Ca2TaTiO6 (P4/mmm, #123), under 2.5 GPa by DFT (LDA) -> density of states within about 0.2 eV of the Fermi level 0.186 states/eV per atom
Al3Te2S (I4/mmm, #139), under 3 GPa by DFT-PBEsol -> density of states within about 0.2 eV of the Fermi level 0.394 states/eV per atom
Fe2PtNi (Pmmm, #47) by r2SCAN+rVV10 -> density of states within about 0.2 eV of the Fermi level 0.580 states/eV per atom, mean Fermi velocity 4.796 10⁵ m/s, spin polarisation near the Fermi level -50.12 %, largest spin moment on one atom 3.023 μB
Ta2CSi (R-3m, #166) by optB86b-vdW -> density of states within about 0.2 eV of the Fermi level 0.646 states/eV per atom, mean Fermi velocity 5.241 10⁵ m/s
Ag2Pb (P6/mmm, #191) by DFT-PBE (remark: doubtful) -> density of states within about 0.2 eV of the Fermi level 0.336 states/eV per atom, mean Fermi velocity 8.389 10⁵ m/s
ordered Hf0.5Ti0.5C (R-3m, #166), (0001)-plane biaxial strain: -0.75% by DFT-PBE -> density of states within about 0.2 eV of the Fermi level 0.148 states/eV per atom, energy relative to the unstrained cell 2.271 meV/atom, mean in-plane stress, positive in tension -4.035 GPa
NbNi3 (Pmmn), +1.5% biaxial strain in the (001) plane by DFT (r2SCAN) -> density of states within about 0.2 eV of the Fermi level 0.644 states/eV per atom, energy relative to the unstrained cell 5.710 meV/atom, mean in-plane stress, positive in tension 5.106 GPa
ZrSi2-type HfGe2, (001)-plane biaxial strain: +1% by LAK -> density of states within about 0.2 eV of the Fermi level 0.275 states/eV per atom